DFT results

r2SCAN meta-GGA predicts that an added Hf atom in a-Si3N4 (q = +1, average of the lowest-energy sites of the cells) (remark: this method missed its lab check; a learned potential made the glass; the guest binds to a flaw of the glass in some cells; charge or spin leaves the guest in some cells) has a distance from Hf to its nearest atom of 2.03 Å. GGA-PBEsol gives Hf solute substituting for Nb at the screw dislocation with Burgers vector 1/2⟨111⟩ in Nb [Im-3m, cubic] (dislocation with b = 1/2⟨111⟩ lying along ⟨111⟩, defect–image distance 8.5 Å along the line) a distance from Hf to its nearest atom (at the core) of 2.81 Å, a Löwdin charge of Hf (at the core) of -0.05 e, a distance of its best site from the core's centre of 1.3 Å and an excess Voronoi volume of its best site in the clean core of 2.8 %. r2SCAN meta-GGA gives Hf_Si at a Lomer edge dislocation in Si [Fd-3m, cubic] (Burgers vector 1/2⟨110⟩, line along ⟨110⟩, glide plane (001), core structure: 5/7 ring, one defect per 15.4 Å of line) (remark: the crystal between the cell's cores is strongly sheared) a distance from Hf to its nearest atom (in the bulk, charge 0) of 2.58 Å, a Löwdin charge of Hf (in the bulk, charge 0) of 0.87 e and a relaxation volume (in the bulk, charge 0) of 14.7 Å³.